{"compound": "abstraction SiCl(CH3)3(g) + H(g) → Si(CH3)3(g) + HCl(g)", "method": "ωB97X-D3(BJ)", "Si-Cl distance (reacting bond in the first reactant) [Å]": 2.08, "Si-Cl Mayer bond order (reacting bond in the first reactant)": 1.09, "Hirshfeld charge on the Si in the first reactant [e]": 0.39}
{"compound": "transition state for the gas-phase ligand-exchange reaction WCl6 + Si2H6 → WHCl5 + SiH3SiH2Cl", "system": "on the singlet potential energy surface", "method": "ωB97X-D3(BJ)", "Si-Cl distance (forming bond) [Å]": 2.62, "Si-Cl Mayer bond order (forming bond)": 0.32}